Computed values

| formula | case | method | remark | core-level Ga 2p binding-energy shift (relative to its element's mean in the defect-free film) [eV] |
|---|---|---|---|---|
| amorphous InGaZnO_x (In/Ga/Zn molar ratio 1/3/2) | Ga atom (neighbours O at 1.86, 1.87 and 1.89 Å; H at 1.53 Å; nearest metal Zn at 2.86 Å; 1.53 Å from the defect) at an O vacancy holding one H (charge -1; as H on metal; the missing O was bonded to 2 Ga and 1 Zn; nearest metals Ga at 1.6 Å, Zn at 1.7 Å, Ga at 1.9 Å, Ga at 2.9 Å and Zn at 3.4 Å) | r2SCAN ΔSCF | not checked against measurements; a learned potential made the glass; it may ionize in a larger cell; metals trap two of the electrons, and in HSE06 such forms are almost never as stable as charge +1; without the cell's charged background, about 0.2 eV higher per unit of positive charge | -0.29 |